gaseous InCl(NMe3) (name: chloro(trimethylamine)indium) was studied in ωB97M-V//ωB97X-D3(BJ), where its In 5s weight in the hole orbital created by vertical ionization equals 44 %, its Cl 3p weight in the hole orbital created by vertical ionization equals 19 %, its N 2p weight in the hole orbital created by vertical ionization equals 13 %, its In 5p weight in the hole orbital created by vertical ionization equals 13 % and its hole-orbital RMS radius (vertical ionisation) equals 2.2 Å.